Simulation summary

According to r²SCAN, Na2GaAlO4 in I-4 has an electron density of states mass of 0.40 m_e, an effective density of conduction states at 300 K of 6.4e+18 per cm³, a distance to the next conduction band of 4.09 eV, a hole mass of 4.2 m_e, a hole density of states mass of 11 m_e and an effective density of valence states at 300 K of 9.3e+20 per cm³.
At the r²SCAN level, TlBiS2O8 in R-3 shows an electrons per atom (filled shells, Bi 6p) of 1.1, a band centre from the valence band top (filled shells, Bi 6p) of -5.46 eV, an electrons per atom (filled shells, S 3p) of 1.2, a band centre from the valence band top (filled shells, S 3p) of -6.27 eV, an electrons per atom (filled shells, O 2p) of 4.9 and a band centre from the valence band top (filled shells, O 2p) of -3.09 eV.